DFT results

compound	case	functional	remark	computed mean energy of the Te p level in the gap (above the valence band edge) [eV]	computed bottom of the Te p level in the gap (above the valence band edge) [eV]	computed top of the Te p level in the gap (above the valence band edge) [eV]	electron occupancy of the Te p-derived defect level in the gap [%]	share on Te of the Te p level in the gap [%]
4H-SiC (P63mc) doped with tellurium to 1.3×10²¹ cm⁻³ (2.78% of the silicon sites)	periodic array of neutral dopants, site beside 4 C (quasi-cubic), at the undoped r2SCAN lattice, site symmetry m, no spin-orbit coupling	LAK on r2SCAN geometries	not checked against measurements; another form is close in energy, and other methods may prefer it	2.09	1.92	2.30	100	33